crystal; symmetry; system; functional; electron work function [eV]
Au6Ag2Ge; Cmmm; (010) surface, 21.1 Å film; EV93; 4.19
ZnMg2Si; -; (010) surface slab, about 8 Å thick (on the ordered crystal's own axes), with Cd for the outermost Mg; HSE06; 4.49
Zr6C3N2(110); C2/m; 14.1 Å film; HSE06; 2.80
MoSnSe4; Cm; 2D sheet, 1 layer; mBEEF; 5.72
IrSc6Sb2(10-10); P-62m; 19.8 Å film; r2SCAN+SOC; 3.24
Pb3Yb(111); Pm-3m; 11.1 Å film; r2SCAN; 3.64
SrMgPd2; R-3m; (11-20) surface, 6.8 Å film; PBEsol; 3.57
MgLaCuGa2; I-4m2; (100) surface, 6.4 Å film; PBEsol; 3.54
TaNb2; -; (001) film, about 10 Å thick; r2SCAN; 3.68
AlMo4Nb5(110); P4/mmm; 4.6 Å film; HSE03; 4.50
NiCuMg2Ge2(010); Ibam; 6.2 Å film; PBEsol; 3.69
V5W4Cr; P4/mmm; (110) surface, 8.5 Å film; r2SCAN; 4.86
MoVN2(11-20); P-6m2; 5.6 Å film; EV93; 3.80
SrYZn2Ga2; P-3m1; (11-20) surface, 6.7 Å film; r2SCAN; 3.90
GaZn2Hf2(100); P4/mbm; 9.6 Å film; PBEsol; 3.72
Ba3Au; R-3m; (11-20) surface, 6.9 Å film; r2SCAN; 2.36